{"compound": "Bi₂FeInO₆", "space_group": "Pc", "method": "r2SCAN+U", "bulk elastic modulus [GPa]": 100}
{"compound": "T2-W₅SiB₂", "method": "r2SCAN meta-GGA", "bulk elastic modulus [GPa]": 323}
{"compound": "LiBa₂GaP₂Se", "space_group": "I4̄m2", "method": "r2SCAN meta-GGA", "bulk elastic modulus [GPa]": 51}
{"compound": "SrCeV2O8", "space_group": "I-4", "system": "no spin", "method": "r2SCAN+U", "bulk elastic modulus [GPa]": 127}